AlMn2Nb [Fm-3m, #225] by PBE -> formation energy -0.3 eV atom⁻¹
MgCdZnS3 [P3m1] by SevenNet-l3i5 (machine-learned potential) -> formation energy -0.9 eV atom⁻¹